With HSE06+D3, we obtain for AlInSeS2 (Cmc2_1) a computed smallest direct gap of 2.77 eV, a density ρ of 4.23 g/cm^3 and an E_compound − E_competing phases of 47 meV atom⁻¹.